First-principles data

Q: What does r²SCAN give for Y2WN4 (yttrium tungsten nitride) (Fd-3m) (no spin)?
A: The formation enthalpy is -1.3 eV atom⁻¹.